DFT results

At the LAK on r2SCAN geometries level, an In atom (bonded to 6 O; 3.89 Å from the defect) at an O vacancy (charge 0; the missing O was bonded to 2 In and 1 Ga; nearest metals Ga at 1.5 Å, In at 1.9 Å, In at 2.4 Å, In at 3.2 Å and Ga at 3.3 Å) in a-In-Ga-O (cation ratio In:Ga = 2:1) (remark: such values missed their lab check, which had only other elements; a learned potential made the glass) shows a ¹¹⁵In C_Q of -349 MHz.
According to LAK on r2SCAN geometries, an In atom (bonded to 6 O; 2.67 Å from the defect) at interstitial H (charge +1; as a hydroxyl; nearest metals In at 2.6 Å, Ga at 2.7 Å, In at 2.7 Å, In at 3.3 Å and In at 3.4 Å) in amorphous oxide with a metal composition of In:Ga:Zn = 10:1:1 (remark: such values missed their lab check, which had only other elements; a learned potential made the glass; includes a lasting rearrangement of the glass) has a ¹¹⁵In C_Q of -88 MHz.
At the LAK on r2SCAN geometries level, an In atom (bonded to 6 O; 3.31 Å from the defect) at an O vacancy holding one H (charge +1; as H on metal; the missing O was bonded to 2 In and 1 Ga; nearest metals Ga at 1.7 Å, In at 2.2 Å, In at 2.3 Å, In at 3.6 Å and In at 3.7 Å) in a-In-Ga-O (cation ratio In:Ga = 1:1) (remark: such values missed their lab check, which had only other elements; a learned potential made the glass) shows a ¹¹⁵In C_Q of 200 MHz.
According to HSE06 on r2SCAN geometries, an In atom (bonded to 6 O; 2.88 Å from the defect) at an O vacancy (charge +2; the missing O was bonded to 4 In; nearest metals In at 2.0 Å, In at 2.5 Å, In at 2.9 Å, In at 3.0 Å and Zn at 3.2 Å) in a-In-Zn-O (cation ratio In:Zn = 5:1) (remark: such values missed their lab check, which had only other elements; a learned potential made the glass; includes a lasting rearrangement of the glass) has a ¹¹⁵In C_Q of 123 MHz.
At the HSE06 on r2SCAN geometries level, an In atom (bonded to 5 O; to 4 O without the defect; 3.88 Å from the defect) at an O vacancy holding two H (charge 0; as two H on metals; the missing O was bonded to 2 In and 2 Ga; nearest metals Ga at 1.8 Å, In at 2.3 Å, Ga at 2.5 Å, In at 2.6 Å and Ga at 3.5 Å) in amorphous In-Ga oxide (In:Ga = 3:1) (remark: such values missed their lab check, which had only other elements; a learned potential made the glass) shows a ¹¹⁵In C_Q of -321 MHz.
At the HSE06 on r2SCAN geometries level, an In atom (bonded to 4 O; to 5 O without the defect; 2.57 Å from the defect) at an O vacancy holding one H (charge +1; as H on metal; the missing O was bonded to 4 In; nearest metals In at 2.1 Å, In at 2.2 Å, In at 2.6 Å, In at 2.6 Å and In at 3.7 Å) in amorphous In-Ga-Zn oxide (In:Ga:Zn = 3:1:1) (remark: such values missed their lab check, which had only other elements; a learned potential made the glass) shows a ¹¹⁵In C_Q of 292 MHz.
According to LAK on r2SCAN geometries, an In atom (bonded to 6 O; 3.85 Å from the defect) at an O vacancy with two H 4.3 Å away (charge 0; as two H on metals; the missing O was bonded to 4 In; the metals nearest to the vacant site are In at 2.2 Å, In at 2.7 Å, In at 2.7 Å, In at 2.9 Å and Zn at 3.0 Å) in a-In-Zn-O (cation ratio In:Zn = 1:2) (remark: such values missed their lab check, which had only other elements; a learned potential made the glass; includes a lasting rearrangement of the glass) has a ¹¹⁵In C_Q of 199 MHz.
At the LAK on r2SCAN geometries level, an In atom (bonded to 5 O and 1 H; to 6 O without the defect; 2.06 Å from the defect) at an O vacancy holding two H (charge 0; as two H on metals; the missing O was bonded to 4 In; nearest metals In at 2.2 Å, In at 2.3 Å, In at 2.4 Å, In at 2.8 Å and Zn at 3.0 Å) in amorphous oxide with a metal composition of In:Ga:Zn = 2:1:3 (remark: such values missed their lab check, which had only other elements; a learned potential made the glass) shows a ¹¹⁵In C_Q of -237 MHz.
According to LAK on r2SCAN geometries, an In atom (bonded to 5 O at 2.11 to 2.17 Å) in a-In-Zn-O (cation ratio In:Zn = 2:1) (defect-free, quenched sample 7) (remark: such values missed their lab check, which had only other elements; a learned potential made the glass) has a ¹¹⁵In C_Q of 179 MHz.
According to r2SCAN with semicore states, an In atom (bonded to 6 O at 2.07 to 2.54 Å) in amorphous In-Ga-Zn oxide (In:Ga:Zn = 3:2:1) (defect-free, quenched sample 4) (remark: such values missed their lab check, which had only other elements; a learned potential made the glass) has a ¹¹⁵In C_Q of -204 MHz.
According to HSE06 on r2SCAN geometries, an In atom (neighbours O at 2.07, 2.17, 2.27, 2.32 and 2.46 Å; H at 1.75 Å; nearest metal Ga at 2.98 Å; 1.75 Å from the defect) at interstitial H (charge -1; as H on metal; nearest metals In at 1.7 Å, Ga at 2.6 Å, In at 2.7 Å, Ga at 2.8 Å and Zn at 2.8 Å) in amorphous In-Ga-Zn oxide (In:Ga:Zn = 1:4:1) (remark: such values missed their lab check, which had only other elements; a learned potential made the glass; usually not the lowest form at this charge) has a ¹¹⁵In C_Q of -295 MHz and a quadrupolar asymmetry of 0.86.
According to HSE06 on r2SCAN geometries, an In atom (bonded to 7 O; 3.26 Å from the defect) at interstitial H (charge -1; as a hydroxyl; nearest metals Zn at 2.4 Å, Zn at 2.5 Å, In at 2.7 Å, In at 2.9 Å and In at 3.0 Å) in amorphous In-Ga-Zn oxide (In:Ga:Zn = 2:1:2) (remark: such values missed their lab check, which had only other elements; a learned potential made the glass; it may ionize in a larger cell; metals trap two of the electrons, and in HSE06 such forms are almost never as stable as charge +1; includes a lasting rearrangement of the glass) has a ¹¹⁵In C_Q of -137 MHz.
According to DFT (r2SCAN), an In atom (bonded to 6 O; 3.96 Å from the defect) at an O vacancy (charge +2; the missing O was bonded to 2 In and 2 Ga; nearest metals Ga at 2.4 Å, In at 2.5 Å, Ga at 2.6 Å, In at 2.9 Å and In at 3.6 Å) in amorphous oxide with a metal composition of In:Ga:Zn = 2:3:1 (remark: such values missed their lab check, which had only other elements; a learned potential made the glass) has a ¹¹⁵In C_Q of 237 MHz and a quadrupolar asymmetry of 0.20.
According to LAK on r2SCAN geometries, an In atom (bonded to 5 O; to 6 O without the defect; 2.29 Å from the defect) at an O vacancy holding two H (charge 0; as two H on metals; the missing O was bonded to 3 In; nearest metals In at 2.2 Å, In at 2.3 Å, In at 2.4 Å, In at 3.2 Å and In at 3.2 Å) in amorphous In2O3 (remark: such values missed their lab check, which had only other elements; a learned potential made the glass) has a ¹¹⁵In C_Q of 267 MHz.
At the HSE06 on r2SCAN geometries level, an In atom (bonded to 5 O; to 6 O without the defect; 2.25 Å from the defect) at an O vacancy (charge +2; the missing O was bonded to 3 In and 1 Ga; nearest metals In at 2.0 Å, In at 2.2 Å, Ga at 2.4 Å, In at 2.8 Å and Zn at 3.6 Å) in low-density amorphous InGaZnO<sub>4</sub> (4.75 g/cm³) (remark: such values missed their lab check, which had only other elements; a learned potential made the glass; includes a lasting rearrangement of the glass) shows a ¹¹⁵In C_Q of -117 MHz.
At the HSE06 on r2SCAN geometries level, an In atom (with a share of the trapped electrons; neighbours O at 2.10, 2.17, 2.24, 2.37 and 2.49 Å; nearest metal In at 3.07 Å; 1.82 Å from the defect) at an O vacancy with one H 2.2 Å away (charge -1; as H on metal; the missing O was bonded to 2 In and 1 Zn; the metals nearest to the vacant site are In at 1.6 Å, In at 1.8 Å, Zn at 2.3 Å, In at 3.2 Å and In at 3.3 Å) in a-In-Zn-O (cation ratio In:Zn = 1:1) (remark: such values missed their lab check, which had only other elements; a learned potential made the glass; the structure isn't a minimum in HSE06; it may ionize in a larger cell; metals trap two of the electrons, and in HSE06 such forms are almost never as stable as charge +1) shows a ¹¹⁵In C_Q of -250 MHz and a quadrupolar asymmetry of 0.78.
At the HSE06 on r2SCAN geometries level, an In atom (with a share of the trapped electrons; neighbours O at 2.14, 2.17, 2.21 and 2.39 Å; H at 2.30 Å; nearest metal Zn at 2.88 Å; 1.89 Å from the defect) at an O vacancy with one H 2.6 Å away (charge -1; as H on metal; the missing O was bonded to 2 In and 2 Zn; the metals nearest to the vacant site are Zn at 1.6 Å, In at 1.9 Å, In at 2.1 Å, Zn at 2.5 Å and Zn at 3.5 Å) in amorphous oxide with a metal composition of In:Ga:Zn = 2:1:1 (remark: such values missed their lab check, which had only other elements; a learned potential made the glass; metals trap two of the electrons, and in HSE06 such forms are almost never as stable as charge +1) shows a ¹¹⁵In C_Q of 248 MHz and a quadrupolar asymmetry of 0.48.